DFT results

orthorhombic InI in Cmcm, No. 63 by r²SCAN+D3(BJ) → directional harmonic mean hole mass ⟨1/mh*⟩⁻¹ 0.273 m_0
TiSn3S8, 2D form by WC → directional harmonic mean hole mass ⟨1/mh*⟩⁻¹ 0.309 m_0
trigonal ordered Ga0.25Al0.75N in P3m1, No. 156, (0001) plane strained biaxially by +3%, remaining dimensions unchanged by revPBE+D3(BJ) → directional harmonic mean hole mass ⟨1/mh*⟩⁻¹ 0.662 m_0
monoclinic ordered In0.75Ga0.25N in C2/m, No. 12, (001) biaxial strain, ε = -1.6% by DFT-PBEsol (remark: doubtful) → directional harmonic mean hole mass ⟨1/mh*⟩⁻¹ 0.859 m_0
tetragonal Li2BiSbO6 in P4/m, No. 83, at 9 gigapascals by DFT-PBE (remark: doubtful: the gap is so narrow that the bands may be inverted) → directional harmonic mean hole mass ⟨1/mh*⟩⁻¹ 1.624 m_0
rhombohedral ZnSiN2 in R3m, No. 160, at 5 gigapascals by DFT-PBEsol → directional harmonic mean hole mass ⟨1/mh*⟩⁻¹ 0.620 m_0
monoclinic ordered WS1.25Se0.75 in Cm, No. 8, under uniaxial strain of +1% in the [001] direction, other dimensions fixed by PBE+D3(BJ) → directional harmonic mean hole mass ⟨1/mh*⟩⁻¹ 0.693 m_0, strain energy 1.220 meV/atom, stress along the uniaxial loading direction (positive for tension) 2.252 GPa
β-Si3N4, (10-10) biaxial strain, ε = +2% by GFN1-xTB (tight binding) → directional harmonic mean hole mass ⟨1/mh*⟩⁻¹ 1.656 m_0, strain energy 9.508 meV/atom, mean in-plane stress σ∥ (positive = tensile) 6.599 GPa
tetragonal Rb5Sr2As3 in I4/mmm, No. 139, keeping the K5Sr2As3 lattice by DFT-PBE (remark: doubtful: the gap is so narrow that the bands may be inverted) → directional harmonic mean hole mass ⟨1/mh*⟩⁻¹ 0.458 m_0
Pb3HfZrTiO9 in P3m1 by revPBE (remark: doubtful) → directional harmonic mean hole mass ⟨1/mh*⟩⁻¹ 0.736 m_0
orthorhombic ordered Ge0.25Si0.75O2 in Cmmm, No. 65 by WC → directional harmonic mean hole mass ⟨1/mh*⟩⁻¹ 1.323 m_0
rhombohedral Cd2GeSiO6 in R3, No. 146 by DFT-PBE (remark: doubtful) → directional harmonic mean hole mass ⟨1/mh*⟩⁻¹ 2.352 m_0
trigonal WMoS3Se in P3m1, No. 156 by rev-vdW-DF2 → directional harmonic mean hole mass ⟨1/mh*⟩⁻¹ 0.795 m_0
MgSn2ZnO4 in P4/nmm, at 1 GPa by PBE+D3(BJ) → directional harmonic mean hole mass ⟨1/mh*⟩⁻¹ 0.684 m_0
In6Se5S, sheet, -1% biaxial strain in its plane by DFT (r2SCAN) (remark: doubtful) → directional harmonic mean hole mass ⟨1/mh*⟩⁻¹ 4.519 m_0
triclinic Sn2GeSiO8 in P1, No. 1 by DFT (r2SCAN) → directional harmonic mean hole mass ⟨1/mh*⟩⁻¹ 1.483 m_0, configurational energy (P2/m ordering taken as zero) -12.61 meV/atom
rhombohedral Li2TaNbO6 in R3, No. 146, (0001) biaxial strain, ε = +2.4% by DFT (LDA) → directional harmonic mean hole mass ⟨1/mh*⟩⁻¹ 2.159 m_0
Ga2PAs in Cm, -1% biaxial strain in the (100) plane by DFT (LDA) → directional harmonic mean hole mass ⟨1/mh*⟩⁻¹ 0.158 m_0, strain energy 2.409 meV/atom, mean in-plane stress σ∥ (positive = tensile) -1.795 GPa
rhombohedral Ga5AlN6 in R3, No. 146 by DFT-PBEsol → directional harmonic mean hole mass ⟨1/mh*⟩⁻¹ 0.470 m_0
AuCu7O4 in C2/m by DFT-PBE → directional harmonic mean hole mass ⟨1/mh*⟩⁻¹ 0.525 m_0
orthorhombic perovskite BaTiO3, (001) biaxial strain, ε = -1.2% by DFT (LDA) (remark: doubtful) → directional harmonic mean hole mass ⟨1/mh*⟩⁻¹ 1.155 m_0
low quartz (SiO2) by vdW-DF-cx (remark: doubtful) → directional harmonic mean hole mass ⟨1/mh*⟩⁻¹ 3.443 m_0
Mg2Zn3O5 in Imm2, -1% biaxial strain in the (010) plane by DFT-PBEsol → directional harmonic mean hole mass ⟨1/mh*⟩⁻¹ 1.199 m_0, strain energy 1.742 meV/atom, mean in-plane stress σ∥ (positive = tensile) -2.176 GPa
trigonal Al3PAs2 in P3m1, No. 156 by DFT (LDA) → directional harmonic mean hole mass ⟨1/mh*⟩⁻¹ 0.273 m_0, Hill-averaged shear modulus GH 44.90 GPa, Young's modulus E in the Hill approximation 113.2 GPa, elastic modulus C11 147.4 GPa, elastic modulus C12 49.23 GPa